DFT (PBEsol) gives SrInAlTe4 [P4/nbm, no. 125] (remark: doubtful) a static relative permittivity of 13.4.

DFT (r2SCAN) gives Zn4Si3GeN8 [P1, no. 1] (pressurized to 1.5 GPa) a static relative permittivity of 9.4.